{"compound": "trigonal Sc2AlN3 (10-10) surface", "space_group": "P-3m1", "system": "5.3-Å-thick slab", "method": "DFT-PBEsol", "ionization potential (IP) [eV]": 4.85}
{"compound": "trigonal LiTi3S6", "space_group": "P-3m1", "method": "DFT (LDA)", "N(E) within ~0.4 eV of EF [states/eV per atom]": 0.362}